Ca5Cu6O12 in P2/c, (010) surface, ending in 2 Ca (out of 5 Ca) over 2 O and 2 O, from the bulk band edges by r2SCAN (remark: The ionisation energy lies outside the usual range, so it may be wrong) -> E_vac − E_VBM 2.38 eV
Mg6TiO8 (magnesium titanium oxide) in Fm-3m, O_{i} by r2SCAN with HSE06 band edges -> (0/1-) level relative to the valence band maximum 4.20 eV, (0/1-) level's depth below the conduction band minimum 1.27 eV, (1-/2-) level relative to the valence band maximum 4.80 eV, (1-/2-) level's depth below the conduction band minimum 0.67 eV